DFT results

Calculations on a neutral Ta-on-Al antisite in TaCu2Al (P4mm) (32-atom cell) with LDA yield a DOS within ~0.4 eV of EF of 0.413 states/eV per atom.
With HSE, we obtain for Ge replacing Au in A15 Nb₃Au (on 1 of 8 sublattice sites) a DOS within ~0.4 eV of EF of 0.887 states/eV per atom.
With r²SCAN, we obtain for S replacing Se (site 1 of 3) in monoclinic La₆BiSe₅ (C2/m) (on 1 of 15 sublattice sites) a DOS within ~0.4 eV of EF of 0.556 states/eV per atom.
With r²SCAN+D3(BJ)-ATM, we obtain for monoclinic Y₅Ga₃Ge (Cm) a DOS within ~0.4 eV of EF of 0.647 states/eV per atom and an energy relative to the composition-weighted average of Y₅Ga₄ and Y₅Ge₄ in their C2/m forms of -8.196 meV/atom.
Calculations on a neutral Si vacancy (site 2 of 4) in Si4C (C2/m) (30-atom cell) with GFN1-xTB (tight binding) yield a DOS within ~0.4 eV of EF of 0.322 states/eV per atom.
Calculations on monoclinic Ba₂Bi₅As (Cm) with GGA-PBEsol yield a DOS within ~0.4 eV of EF of 0.328 states/eV per atom and an energy relative to the composition-weighted average of BaAs₃ and BaBi₃ in their C2/m forms of 35.33 meV/atom.
Calculations on a neutral He interstitial in Rh (Fm-3m) (27-atom cell) with GGA-PBEsol yield a DOS within ~0.4 eV of EF of 1.349 states/eV per atom.
With HSE, we obtain for Pt replacing Rh (11-fold site) in hexagonal SrRh₆Sb₃As (P6̄m2) (on 1 of 18 sublattice sites) a DOS within ~0.4 eV of EF of 0.353 states/eV per atom.
With r²SCAN+SOC, we obtain for Bi replacing Sb in trigonal BaLaPd₂Sb₂ (P3̄m1) (on 1 of 8 sublattice sites) (remark: doubtful) a DOS within ~0.4 eV of EF of 0.418 states/eV per atom.
Calculations on tetragonal W₂MoAl (P4₂/mmc) with HISS yield a DOS within ~0.4 eV of EF of 0.311 states/eV per atom.
Calculations on monoclinic Sc₂CuNi₅Ge (Cm) with r²SCAN yield a DOS within ~0.4 eV of EF of 0.620 states/eV per atom and an energy relative to the composition-weighted average of Sc₂Ni₆Ge and Sc₂Cu₆Ge in their C2/m forms of 7.160 meV/atom.
Calculations on a neutral Te antisite on the Pt site (site 3 of 3) in trigonal TaPt₃Se₆Te₂ (P3m1) (36 atoms/cell) with mBEEF yield a DOS within ~0.4 eV of EF of 0.351 states/eV per atom.